Calculated properties

At the LAK on r2SCAN geometries level, an O atom (bonded to 3 In; 2.83 Å from the defect) at an O vacancy (charge +2; the missing O was bonded to 3 In; nearest metals In at 2.3 Å, In at 2.3 Å, In at 2.5 Å, In at 3.1 Å and In at 3.2 Å) in amorphous 10:1:1 indium-gallium-zinc oxide (remark: such values missed their lab check; a learned potential made the glass) shows an oxygen-17 quadrupolar coupling C_Q of 4.50 MHz. According to r²SCAN, an O atom (bonded to 1 In, 1 Ga and 1 Zn at 1.87 to 2.07 Å) in non-crystalline InGaZnO₄ formed by cooling at 270 kelvin per picosecond (defect-free, quenched sample 4) (remark: such values missed their lab check; a learned potential made the glass) has an oxygen-17 quadrupolar coupling C_Q of 5.59 MHz and a η (EFG) of 0.17. According to HSE06 on r2SCAN geometries, an O atom (bonded to 2 In and 1 Zn; 3.97 Å from the defect) at interstitial H (charge -1; as a hydroxyl; nearest metals In at 2.5 Å, Zn at 2.6 Å, In at 2.7 Å, In at 2.7 Å and In at 3.0 Å) in amorphous 4:1:1 indium-gallium-zinc oxide (remark: such values missed their lab check; a learned potential made the glass; it may ionize in a larger cell; metals trap two of the electrons, and in HSE06 such forms are almost never as stable as charge +1) has an oxygen-17 quadrupolar coupling C_Q of 5.20 MHz. According to HSE06 on r2SCAN geometries, an O atom (bonded to 1 In, 1 Ga and 2 Zn at 1.87 to 2.21 Å) in amorphous 2:2:1 indium-gallium-zinc oxide (defect-free, quenched sample 1) (remark: such values missed their lab check; a learned potential made the glass) has an oxygen-17 quadrupolar coupling C_Q of 3.51 MHz. According to HSE06 on r2SCAN geometries, an O atom (bonded to 1 In, 1 Ga and 1 Zn at 1.88 to 2.09 Å) in amorphous In-Ga-Zn oxide (In:Ga:Zn = 2:1:2) (defect-free, quenched sample 1) (remark: such values missed their lab check; a learned potential made the glass) has an oxygen-17 quadrupolar coupling C_Q of 4.45 MHz. According to HSE06 on r2SCAN geometries, an O atom (bonded to 3 Zn at 1.85 to 1.94 Å) in indium zinc oxide (amorphous, 1 In per 3 Zn) (defect-free, quenched sample 4) (remark: such values missed their lab check; a learned potential made the glass; the sign means little, as η is near 1) has an oxygen-17 quadrupolar coupling C_Q of 2.26 MHz. At the LAK on r2SCAN geometries level, an O atom (bonded to 1 In and 3 Zn; 2.92 Å from the defect) at an O vacancy (charge 0; the missing O was bonded to 4 Zn; nearest metals Zn at 1.5 Å, Zn at 1.8 Å, Zn at 1.9 Å, Zn at 3.2 Å and Zn at 3.3 Å) in amorphous 1:1:4 indium-gallium-zinc oxide (remark: such values missed their lab check; a learned potential made the glass) shows an oxygen-17 quadrupolar coupling C_Q of 4.02 MHz. According to HSE06 on r2SCAN geometries, an O atom (bonded to 3 Ga; 3.53 Å from the defect) at interstitial H (charge -1; as a hydroxyl; nearest metals Ga at 2.4 Å, Ga at 2.7 Å, Ga at 2.8 Å, Ga at 2.9 Å and Ga at 3.1 Å) in Ga₂O₃ with an amorphous structure (remark: such values missed their lab check; a learned potential made the glass; metals trap two of the electrons, and in HSE06 such forms are almost never as stable as charge +1; the sign means little, as η is near 1) has an oxygen-17 quadrupolar coupling C_Q of 4.72 MHz.